Calculations on the reaction O-H* + SiF4 → O-SiF3* + HF (first ligand exchange) on low-cristobalite SiO₂(101) carrying 4.9 single (Q³) SiOH groups per 100 Å² (1.63 nm² supercell) with transition-state theory on HSE06-D3(BJ)//r²SCAN+rVV10 with a CCSD(T) cluster correction (remark: r2SCAN+rVV10 missed its lab check on barriers) yield a log10 surface reaction rate constant (s⁻¹, from the adsorbed state, 300 °C) of 2.7 and a log10 surface reaction rate constant (s⁻¹, from the adsorbed state, 400 °C) of 3.9.
With transition-state theory on rev-vdW-DF2//r²SCAN+rVV10, we obtain for the reaction PH2* + H* → PH* + H2(g) (elimination from an adsorbed fragment; the group's H leaves with the other site's H) at the two atoms of one dimer (Ge-PH2 and Ge-H) on otherwise H-covered Ge(001) with a (2×1) reconstruction (2.56 nm² surface cell) (remark: not checked against measurements; its electronic state is in doubt) a lg(k/s⁻¹) at 300 °C of -1.1, a lg(k/s⁻¹) at 400 °C of 1.2 and a lg(k/s⁻¹) at 500 °C of 2.9.